When aqueous-phase rupture of the Si–O linkage by H3PO4 in tin silicate modeled as the cluster Si(OH)3-OSn(OH)3 (with 3 extra explicit water molecules and 1 M etchant, via an associative route) is calculated with LC-ωPBE-D3(BJ)/SMD//B3LYP-D4 (remark: this method missed its lab check; includes the metal's uptake of water; the metal may hold too few waters; forms with a further bridge, which can be much lower, were left out), the free energy ΔG of the fourth reaction intermediate referenced to infinitely separated reactants (adduct, 25 °C) is 10.4 kJ mol⁻¹ and the ΔG of the product complex vs. separated reactants (25 °C) is -35.2 kJ mol⁻¹.
When Si-N bond breaking in silicon nitride (modeled by the cluster Si(NH2)2(OH)-NHSiH3) by an aqueous F⁻/NH4⁺ etchant (with 3 extra water molecules treated explicitly, 1 mol L⁻¹ preassembled etchant, via an associative pathway) is calculated with LC-ωPBE-D3(BJ)/SMD//B3LYP-D4 (remark: this method missed its lab check), the free energy ΔG of the fourth reaction intermediate referenced to infinitely separated reactants (adduct, 25 °C) is 17.7 kJ mol⁻¹, the ΔG of TS5 (Si–N cleavage) vs. separated reactants at 25 °C is 31.3 kJ mol⁻¹ and the ΔG of the product complex vs. separated reactants (25 °C) is -29.3 kJ mol⁻¹.
When the aqueous cleavage of the Si-N bond of Si(NH2)2F-NHSiH3 (a cluster model of silicon nitride) by NH2OH (by its O) (with 3 extra explicit water molecules and 1 M etchant, via an associative route) is calculated with ωB97M-V/C-PCM//B3LYP-D4 (remark: this method missed its lab check), the free energy ΔG of the fourth reaction intermediate referenced to infinitely separated reactants (adduct, 25 °C) is 24.8 kJ mol⁻¹, the Gibbs energy of the fifth transition state relative to the separated reactants (Si-O forms, 25 °C) is 47.7 kJ/mol, the G_rel of the 5th intermediate (adduct, T = 25 °C, referenced to separated reactants) is -28.6 kJ mol⁻¹, the free energy of the sixth intermediate, an adduct, with respect to the isolated reactants at 25 °C is 31.5 kJ mol⁻¹, the relative Gibbs energy of adduct IM7 at 25 °C (separated reactants = 0) is 18.3 kJ mol⁻¹ and the Gibbs energy of the eighth transition state relative to the separated reactants (Si-N breaks, 25 °C) is 19.1 kJ/mol.
When HF-assisted hydrolysis of the Si–N bond in the silicon nitride cluster model SiF3-N(SiH3)2 in aqueous solution (with 3 extra explicit water molecules and 1 M etchant, via an associative route) is calculated with LC-ωPBE-D3(BJ)/SMD//B3LYP-D4 (remark: this method missed its lab check), the free energy ΔG of the fourth reaction intermediate referenced to infinitely separated reactants (adduct, 25 °C) is -15.9 kJ mol⁻¹, the Gibbs energy of the fifth transition state relative to the separated reactants (Si-F breaks and 2 H transfers, 25 °C) is 42.3 kJ/mol, the G_rel of the 5th intermediate (adduct, T = 25 °C, referenced to separated reactants) is 16.3 kJ mol⁻¹, the free-energy change at 25 °C on going from the separated reactants to the sixth transition state (cleavage of the Si-N bond) is 21.6 kJ mol⁻¹ and the ΔG of the product complex vs. separated reactants (25 °C) is -12.5 kJ mol⁻¹.
We ran PBE0-D3(BJ)/SMD//B3LYP-D4 on H3PO4-assisted hydrolysis of the Si–N bond in the silicon nitride cluster model Si(NHSiH3)(NH2)2-NHSiH3 in aqueous solution (with 3 extra explicit water molecules and 1 M etchant, via an associative route) (remark: this method missed its lab check) and found that its free energy ΔG of the fourth reaction intermediate referenced to infinitely separated reactants (adduct, 25 °C) is -21.4 kJ mol⁻¹, its G_rel of the 5th intermediate (adduct, T = 25 °C, referenced to separated reactants) is -31.4 kJ mol⁻¹, its free-energy change at 25 °C on going from the separated reactants to the sixth transition state (cleavage of the Si-N bond) is -21.2 kJ mol⁻¹ and its ΔG of the product complex vs. separated reactants (25 °C) is -77.0 kJ mol⁻¹.
We ran DLPNO-CCSD(T)/CBS//B3LYP-D4 plus ωB97M-V/SMD solvation on the rupture of the Si–N linkage upon OH⁻ attack on Si(NH2)2F–NH2 (a molecular model of silicon nitride) in aqueous media (with 3 extra explicit water molecules and 1 M etchant, via an associative route) (remark: this method missed its lab check) and found that its free energy ΔG of the fourth reaction intermediate referenced to infinitely separated reactants (adduct, 25 °C) is -4.6 kJ mol⁻¹ and its ΔG of the product complex vs. separated reactants (25 °C) is -42.6 kJ mol⁻¹.
When the aqueous etch step in which acid hydrolysis with H3O⁺ breaks the Si-N bond of SiF2-NH in silicon nitride modeled as the ring cluster SiF2NH(SiH2NH)2 (with 3 extra explicit water molecules and 1 M etchant, via an associative route) is calculated with PBE0-D3(BJ)/SMD//B3LYP-D4 (remark: this method missed its lab check), the free energy ΔG of the fourth reaction intermediate referenced to infinitely separated reactants (adduct, 25 °C) is 25.8 kJ mol⁻¹, the G_rel of the 5th intermediate (adduct, T = 25 °C, referenced to separated reactants) is 15.7 kJ mol⁻¹, the Gibbs energy of the fifth transition state relative to the separated reactants (Si-O forms, 25 °C) is 33.2 kJ/mol, the free energy of the sixth intermediate, an adduct, with respect to the isolated reactants at 25 °C is -19.8 kJ mol⁻¹, the relative Gibbs energy of adduct IM7 at 25 °C (separated reactants = 0) is 4.8 kJ mol⁻¹ and the Gibbs energy of the seventh transition state relative to the separated reactants (Si-N breaks, 25 °C) is 26.3 kJ/mol.
When Si-N bond breaking by H2O (aqueous, Si3N4 cluster model Si(NH2)2F-NHSiH3) (6 additional explicit water molecules, pure water, associative mechanism) is calculated with ωB97M-V/SMD//B3LYP-D4 (remark: this method missed its lab check), the free energy ΔG of the fourth reaction intermediate referenced to infinitely separated reactants (adduct, 25 °C) is 21.0 kJ mol⁻¹, the G_rel of the 5th intermediate (adduct, T = 25 °C, referenced to separated reactants) is 5.7 kJ mol⁻¹, the free-energy change at 25 °C on going from the separated reactants to the sixth transition state (cleavage of the Si-N bond) is 13.0 kJ mol⁻¹ and the ΔG of the product complex vs. separated reactants (25 °C) is -48.2 kJ mol⁻¹.
We ran ωB97M-V/SMD//B3LYP-D4 on the aqueous cleavage of the Ge-O bond of GeF3-OGe(OH)3 (a cluster model of GeO2) by HCl (3 further explicit waters, etchant at 1 mol/L, its parts already together, associative path) (remark: this method missed its lab check) and found that its free energy ΔG of the fourth reaction intermediate referenced to infinitely separated reactants (adduct, 25 °C) is -31.7 kJ mol⁻¹, its ΔG of TS5 (Ge–O cleavage) vs. separated reactants at 25 °C is -19.0 kJ mol⁻¹ and its ΔG of the product complex vs. separated reactants (25 °C) is -29.2 kJ mol⁻¹.
When the aqueous cleavage of the Si-O bond of SiF3-OGe(OH)3 (a cluster model of SiGe's oxide) by H3PO4 (3 further explicit waters, etchant at 1 mol/L, associative path) is calculated with r²SCAN-D4/SMD//B3LYP-D4 (remark: this method missed its lab check), the free energy ΔG of the fourth reaction intermediate referenced to infinitely separated reactants (adduct, 25 °C) is 20.0 kJ mol⁻¹, the ΔG of TS5 (Si–O cleavage) vs. separated reactants at 25 °C is 27.7 kJ mol⁻¹ and the ΔG of the product complex vs. separated reactants (25 °C) is 16.3 kJ mol⁻¹.
We ran PBE0-D3(BJ)/SMD//B3LYP-D4 on the F⁻-assisted aqueous reaction Si(NH2)2(OH)-NHSiH3 + H2O (Si–N cleavage, silicon nitride cluster model) (with 3 extra explicit water molecules and 1 M etchant, via an associative route) (remark: this method missed its lab check) and found that its free energy ΔG of the fourth reaction intermediate referenced to infinitely separated reactants (adduct, 25 °C) is 22.6 kJ mol⁻¹, its ΔG of TS5 (Si–N cleavage) vs. separated reactants at 25 °C is 41.1 kJ mol⁻¹ and its ΔG of the product complex vs. separated reactants (25 °C) is -13.8 kJ mol⁻¹.
When aq. H2O2 oxidation of GeH(OH)2-SiH3 (Ge-Si bond, SiGe cluster model) (stepwise oxidative pathway, 1 M etchant, 3 added explicit waters) is calculated with LC-ωPBE-D3(BJ)/SMD//B3LYP-D4 (remark: this method missed its lab check), the Gibbs energy of the fourth intermediate relative to the separated reactants (with the bond broken and nothing in its place, 25 °C) is 46.2 kJ/mol, the Gibbs energy of the fifth transition state relative to the separated reactants (Ge-O forms, O-O breaks and 3 H transfers, 25 °C) is 118.9 kJ/mol and the ΔG of the product complex vs. separated reactants (25 °C) is -432.2 kJ mol⁻¹.
When the hydrolytic cleavage by H3O⁺(aq) of the Si–N bond in Si(OSiH3)(NH2)2-NHSiH3 (a molecular model of SiO_xN_y) (with 3 extra explicit water molecules and 1 M etchant, via an associative route) is calculated with ωB97M-V/C-PCM//B3LYP-D4 (remark: this method missed its lab check), the free energy ΔG of the fourth reaction intermediate referenced to infinitely separated reactants (adduct, 25 °C) is -35.5 kJ mol⁻¹, the Gibbs energy at 25 °C of transition state 5 (3 hydrogen transfers) with respect to the infinitely separated reactants is -1.2 kJ mol⁻¹, the G_rel of the 5th intermediate (adduct, T = 25 °C, referenced to separated reactants) is -76.9 kJ mol⁻¹, the free-energy change at 25 °C on going from the separated reactants to the sixth transition state (cleavage of the Si-N bond) is -53.6 kJ mol⁻¹ and the ΔG of the product complex vs. separated reactants (25 °C) is -99.1 kJ mol⁻¹.
We ran ωB97M-V/SMD//B3LYP-D4 on the aqueous cleavage of the Si-O bond of Si(OH)3-OAl(OH)3⁻ (a cluster model of a silicate of Al) by HF with H3O⁺ (with 3 extra water molecules treated explicitly, 1 mol L⁻¹ preassembled etchant, via an associative pathway) (remark: this method missed its lab check; includes the metal's uptake of water; the metal may hold too few waters; forms with a further bridge, which can be much lower, were left out) and found that its free energy ΔG of the fourth reaction intermediate referenced to infinitely separated reactants (adduct, 25 °C) is -20.7 kJ mol⁻¹, its ΔG of TS5 (Si–O cleavage) vs. separated reactants at 25 °C is -13.9 kJ mol⁻¹ and its ΔG of the product complex vs. separated reactants (25 °C) is -24.8 kJ mol⁻¹.
We ran ωB97M-V/C-PCM//B3LYP-D4 on the aqueous cleavage of the Si-N bond of SiF3-N(SiH3)2 (a cluster model of silicon nitride) by H2SO4 (3 further explicit waters, etchant at 1 mol/L, its parts already together, associative path) (remark: this method missed its lab check) and found that its free energy ΔG of the fourth reaction intermediate referenced to infinitely separated reactants (adduct, 25 °C) is 18.3 kJ mol⁻¹, its ΔG of TS5 (Si–N cleavage) vs. separated reactants at 25 °C is 28.9 kJ mol⁻¹ and its ΔG of the product complex vs. separated reactants (25 °C) is -8.3 kJ mol⁻¹.
When the aqueous oxidation of the Si-H bond of Si(NH2)3-H (a cluster model of hydrogen-rich nitride or polysilazane) by H2O2 (stepwise oxidative pathway, 1 M etchant, 3 added explicit waters) is calculated with LC-ωPBE-D3(BJ)/SMD//B3LYP-D4 (remark: this method missed its lab check), the free energy ΔG of the fourth reaction intermediate referenced to infinitely separated reactants (adduct, 25 °C) is -25.1 kJ mol⁻¹, the Gibbs energy of the fifth transition state relative to the separated reactants (H-O forms, Si-H breaks, O-O breaks and H transfer, 25 °C) is 44.9 kJ/mol and the ΔG of the product complex vs. separated reactants (25 °C) is -468.2 kJ mol⁻¹.
When the aqueous cleavage of the Si-N bond of Si(NH2)2F-NH2 (a cluster model of silicon nitride) by HF with H3O⁺ (3 further explicit waters, etchant at 1 mol/L, its parts already together, associative path) is calculated with DLPNO-CCSD(T)/CBS//B3LYP-D4 plus ωB97M-V/SMD solvation (remark: this method missed its lab check), the free energy ΔG of the fourth reaction intermediate referenced to infinitely separated reactants (adduct, 25 °C) is -118.0 kJ mol⁻¹, the Gibbs free energy of TS3 (3 H transfers) relative to the separated reactants at 25 °C is -99.5 kJ mol⁻¹, the G_rel of the 5th intermediate (adduct, T = 25 °C, referenced to separated reactants) is -188.0 kJ mol⁻¹, the free energy of the Si–N bond-breaking transition state TS4 relative to the isolated reactants at 25 °C is -136.6 kJ mol⁻¹ and the ΔG of the product complex vs. separated reactants (25 °C) is -202.5 kJ mol⁻¹.
When the breaking of the Si-N bond of the SiN_x model cluster Si(NH2)3-N(SiH3)2 by the HF/H3O⁺ pair in water (with 3 extra water molecules treated explicitly, 1 mol L⁻¹ preassembled etchant, via an associative pathway) is calculated with r²SCAN-D4/SMD//B3LYP-D4 (remark: this method missed its lab check), the free energy ΔG of the fourth reaction intermediate referenced to infinitely separated reactants (adduct, 25 °C) is -159.3 kJ mol⁻¹, the Gibbs energy at 25 °C of transition state 5 (2 hydrogen transfers) with respect to the infinitely separated reactants is -84.2 kJ mol⁻¹, the G_rel of the 5th intermediate (adduct, T = 25 °C, referenced to separated reactants) is -93.2 kJ mol⁻¹, the free-energy change at 25 °C on going from the separated reactants to the sixth transition state (cleavage of the Si-N bond) is -84.5 kJ mol⁻¹ and the ΔG of the product complex vs. separated reactants (25 °C) is -190.4 kJ mol⁻¹.
We ran ωB97M-V/C-PCM//B3LYP-D4 on the oxidation of the Si–H bond in SiHF2-H by HO2⁻ in water (stepwise oxidative pathway, 1 M etchant, 3 added explicit waters) (remark: this method missed its lab check) and found that its free energy ΔG of the fourth reaction intermediate referenced to infinitely separated reactants (adduct, 25 °C) is -57.9 kJ mol⁻¹ and its ΔG of the product complex vs. separated reactants (25 °C) is -510.8 kJ mol⁻¹.
We ran PBE0-D3(BJ)/SMD//B3LYP-D4 on the aqueous cleavage of the Si-N bond of Si(NH2)2F-NHSiH3 (a cluster model of silicon nitride) by water (helped by H2SO4) (3 further explicit waters, etchant at 1 mol/L, its parts already together, associative path) (remark: this method missed its lab check) and found that its free energy ΔG of the fourth reaction intermediate referenced to infinitely separated reactants (adduct, 25 °C) is -63.3 kJ mol⁻¹, its Gibbs energy at 25 °C of transition state 5 (2 hydrogen transfers) with respect to the infinitely separated reactants is -52.4 kJ mol⁻¹, its G_rel of the 5th intermediate (adduct, T = 25 °C, referenced to separated reactants) is -107.4 kJ mol⁻¹, its free-energy change at 25 °C on going from the separated reactants to the sixth transition state (cleavage of the Si-O bond) is -41.1 kJ mol⁻¹, its free energy of the sixth intermediate, an adduct, with respect to the isolated reactants at 25 °C is -57.5 kJ mol⁻¹ and its Gibbs energy of the seventh transition state relative to the separated reactants (Si-O forms, 25 °C) is -38.3 kJ/mol.
When the rupture of the Si–N linkage upon OH⁻ attack on Si(NH2)3–NHSi(OH)3 (a molecular model of silicon nitride) in aqueous media (with 3 extra explicit water molecules and 1 M etchant, via an associative route) is calculated with r²SCAN-D4/SMD//B3LYP-D4 (remark: this method missed its lab check), the free energy ΔG of the fourth reaction intermediate referenced to infinitely separated reactants (adduct, 25 °C) is -9.5 kJ mol⁻¹, the ΔG of TS5 (Si–N cleavage) vs. separated reactants at 25 °C is -2.7 kJ mol⁻¹ and the ΔG of the product complex vs. separated reactants (25 °C) is -71.8 kJ mol⁻¹.
We ran PBE0-D3(BJ)/SMD//B3LYP-D4 on H3PO4-assisted hydrolysis of the Si–N bond in the silicon nitride cluster model Si(NH2)F2-N(SiH3)2 in aqueous solution (with 3 extra explicit water molecules and 1 M etchant, via an associative route) (remark: this method missed its lab check) and found that its free energy ΔG of the fourth reaction intermediate referenced to infinitely separated reactants (adduct, 25 °C) is -22.7 kJ mol⁻¹, its Gibbs energy change from the isolated reactants to the fifth transition state (H transfer) at 25 °C is 14.0 kJ mol⁻¹, its G_rel of the 5th intermediate (adduct, T = 25 °C, referenced to separated reactants) is -7.3 kJ mol⁻¹, its free-energy change at 25 °C on going from the separated reactants to the sixth transition state (cleavage of the Si-N bond) is 16.9 kJ mol⁻¹ and its ΔG of the product complex vs. separated reactants (25 °C) is -48.1 kJ mol⁻¹.
We ran r²SCAN-D4/SMD//B3LYP-D4 on the reaction of HF with the arsenic-doped oxide model cluster SiF3-OAs(OH)2 in water that breaks the Si–O bond (with 3 extra explicit water molecules and 1 M etchant, via an associative route) (remark: this method missed its lab check; a structure keeps a stray imaginary mode) and found that its free energy ΔG of the fourth reaction intermediate referenced to infinitely separated reactants (adduct, 25 °C) is 4.5 kJ mol⁻¹.